Simulation summary

Q: What does r²SCAN give for Zr6NiSi2 (P-62m)?
A: The average interband ε₂ between 800 and 2500 nm is 38.

Q: What does r²SCAN+rVV10 give for AgAu2Te4 (I4_1/a, #88)?
A: The average interband ε₂ between 800 and 2500 nm is 24.